Computed values

- rhombohedral CaZrO3 (calcium zirconate) (R3c), (11-26)-oriented surface: r²SCAN surface formation energy 1.53 J m⁻²
- orthorhombic YFe6Al6 (Immm): r²SCAN (remark: the magnetic order is undecided) magnetic moment per atom 0.94 μB per atom
- monoclinic NaMgBO3 (C2/c): G0W0 with the Bethe-Salpeter equation (from r2SCAN) calculated optical band gap (G0W0-BSE) 6.64 eV, lowest direct exciton energy (G0W0+BSE) 6.64 eV, calculated Eb of the optical-gap exciton 0.76 eV
- full-Heusler ScAu2Al: r2SCAN+rVV10 density ρ 11.14 g/cm³, cohesion energy 4.62 eV atom⁻¹, total DOS at the Fermi energy 0.44 per eV per atom
- monoclinic YIn7Si8O28 (C2): r2SCANh calculated Eg^SOC 4.75 eV, density ρ 4.92 g/cm³, energy above the lowest-energy combination of other phases 2 meV per atom
- tetragonal Ca2AgMn2V3O12 (I41/acd): r2SCAN+U (on a learned potential's structures, which DFT didn't relax again where its forces were small, with any size correction from that potential's own relaxations) copper interstitial migration energy along the most favorable pathway 1.033 eV
- orthorhombic Li2SiS3 (Cmc21): r2SCAN+rVV10 volume 19.3 A^3/atom
- orthorhombic C6H8N4 (Pna21): r²SCAN bulk modulus B 15 GPa
- rhombohedral W7Mo (R-3m), (10-10)-oriented surface: GGA-PBEsol surface formation energy 3.72 J m⁻²
- PuAgIn (P-6m2): r²SCAN (remark: the magnetic order is undecided) largest local moment 5.35 μB, saturation magnetization 0.00 T, absolute DOS spin polarization at EF 0.00 %, magnetic energy difference ΔE = E_other − EFM (lowest-energy other order) -2 meV per magnetic atom
- HfTa2Se6 (C2/m): r2SCAN+rVV10 formation energy -1.10 eV atom⁻¹
- hexagonal SrNi2Ir3 (P6/mmm), (21-30)-oriented surface, NM calculation: r²SCAN vacuum work function 3.65 eV
- tetragonal BaCu9Si4 (I4/mcm), (110)-oriented surface: r²SCAN surface formation energy 1.38 J m⁻²
- orthorhombic CaPb7Zr4Ti4O24 (Fmm2): r2SCANh magnetic moment per atom 0.00 μB per atom
- orthorhombic VW4Mo4 (Fmmm): r²SCAN volume 15.5 A^3/atom
- cubic ZrTaTc2 (Fm-3m), (111)-oriented surface: r²SCAN surface formation energy 2.97 J m⁻²